DFT results

Fe6Pt4NiPd in I4/mmm, tetragonal by HSE → theoretical energy gap 0.00 eV
MgHg2S3 in Cc, monoclinic, +2.4% uniaxial strain along [010] by B3PW91 → theoretical energy gap 1.84 eV
FeBe3 in P4/mmm, tetragonal, +1.6% uniaxial strain along [110] by WC (remark: not the ground state) → theoretical energy gap 0.00 eV
Zr3S4Se2 in C2/m, monoclinic, on the lattice of Sn3S4Se2 by HSE06+D3(BJ) → theoretical energy gap 1.34 eV